crystal, space group, method, V/N [Å³/atom]
Cr2GeC MAX phase, P63/mmc, DFT-r2SCAN, 11.9